Simulation summary

Q: What does r2SCAN+rVV10 give for RaRuCl6 in C2/c?
A: The formation enthalpy is -1.63 eV per atom.

Q: What does DFT (r2SCAN) give for LiBaPd2Ge2 in P-3m1?
A: The formation enthalpy is -0.70 eV per atom.